Simulation summary

beta-trisilicon tetranitride [P6₃/m], silicon vacancies, charge -4 by HSE06 (remark: its small supercell probably lowers the symmetry; a lower structure may have been missed; this charge state may not be the stable one) -> distance from the vacancy to the nearest N atom 1.84 Å, distance of the 2nd closest N atom from the vacancy site 1.88 Å, radial distance r from the vacancy to its 3rd to 4th nearest nitrogen atoms 1.93 Å
AlN (aluminium nitride), aluminum vacancies, charge -3 by PBEsol (remark: a lower structure may have been missed; this charge state may not be the stable one) -> distance of the 3 nearest-neighbour N atoms from the vacant lattice site 2.06 Å, separation between the vacancy and its 4th closest N atom 2.23 Å